Computed values

With PBEsol (partly with r²SCAN force constants) + T-matrix and Boltzmann transport, we obtain for a boron interstitial defect in 4H-CSi (4H polytype, +1 charge state, defect concentration 1×10²⁰ cm⁻³, free-carrier scattering neglected, directionally averaged) (remark: the same calculation in r2SCAN missed its lab check on dopants that give free carriers; the defect's scattering is probably a little low; from a small supercell, whose images affect the defect strongly) a lattice thermal conductivity at 200 K of 506 W/(m K), a lattice thermal conductivity at 400 K of 184 W/(m K) and a lattice thermal conductivity at 600 K of 117 W/(m K).